Simulation summary

| formula | space group | functional | bulk modulus K [GPa] |
|---|---|---|---|
| triclinic Zn2Cd4S5Se | #1 | PBEsol | 64 |
| monoclinic PdAuBi4 intermetallic | #14 | PBEsol | 79 |
| tetragonal lanthanum iron zinc carbide (La2FeZnC) | #123 | HSE06 | 92 |
| monoclinic Ni2Cu3Ag3Al2 intermetallic | #6 | MACE-MPA-0 (machine-learned potential) | 107 |
| Nb6FeAs2 | P-62m | SevenNet-0 (machine-learned potential) | 174 |
| tetragonal La4Fe2AlGaC2 | #139 | r2SCAN | 55 |
| orthorhombic InAl2AsSb2 | #44 | PET-OMat-S (machine-learned potential) | 49 |
| orthorhombic Pd2Cd3In3 intermetallic | #38 | PET-OMat-S (machine-learned potential) | 61 |
| trigonal copper aluminum gallium telluride (Cu3AlGa2Te6) | #157 | PET-OMat-S (machine-learned potential) | 45 |
| Al2Si2TeSe | P2/m | rev-vdW-DF2 | 34 |
| tetragonal gold tin phosphide (AuSn5P4) | #139 | PBEsol | 83 |
| Hg2Zn3Te5 | Cm | SevenNet-l3i5 (machine-learned potential) | 39 |
| monoclinic copper aluminum indium selenide (Cu3AlIn2Se6) | #5 | rVV10 | 30 |
| triclinic MgCd3HgSeTe4 | #1 | PBEsol | 42 |
| orthorhombic La3Pt3InGa2 intermetallic | #38 | MACE-MPA-0 (machine-learned potential) | 89 |
| Sr4Ca4SiGe3 | I4mm | SevenNet-l3i5 (machine-learned potential) | 32 |